Computed values

Compound; Space group; Case; Theory; Result; observed
LuPd2Si2; I4/mmm; interstitial H; r²SCAN; "E_bind (single H interstitial) -0.64 eV; change in cell volume induced by one extra hydrogen atom 3.0 Å^3; change in total cell magnetisation on addition of one hydrogen atom 0.00 Bohr magnetons"; -
(0001) rhombohedral intermetallic Er3Pt2 surface; No. 148; -; r²SCAN; specific surface energy 1.1 J m-2; -
Si: the Si(001) surface with 6 O added, structure a5d0bf; -; -; PBEsol; energy relative to the starting structure -1.05 eV; -
(11-20) rhombohedral BN surface; -; -; HSE06, with the vacuum from r2SCAN+rVV10; "HSE06-calculated ionization energy (IE) 8.49 eV; HSE06 electron affinity of the most stable surface 3.03 eV"; BN (cubic, F-43m): electron affinity -0.3 eV